Computed values

With r2SCAN, we obtain for Ba5La3Ga4O16 (P1) an average volume per atom of 15.8 Å^3/atom.
With r2SCAN, we obtain for the Cs-K-Au compound CsK₂Au₃ (No. 123) an average volume per atom of 32.8 Å^3/atom.
With r2SCAN+rVV10, we obtain for Tl3Ce3InS8 (R-3m) an average volume per atom of 28.4 Å^3/atom.
With r2SCAN, we obtain for Ca2MgIn3 (Fmmm) an average volume per atom of 26.9 Å^3/atom.
Calculations on Sc2Mn2Co15 (R-3m) with r2SCAN yield an average volume per atom of 12.4 Å^3/atom.
Calculations on Sc9In3O2 (P-3m1) with r2SCAN yield an average volume per atom of 19.1 Å^3/atom.
With r2SCAN+rVV10, we obtain for cesium bismuth zinc telluride (CsBiZnTe₃) (No. 63) an average volume per atom of 36.3 Å^3/atom.
With r2SCAN+rVV10, we obtain for InSbTe₄ (No. 12) an average volume per atom of 31.1 Å^3/atom.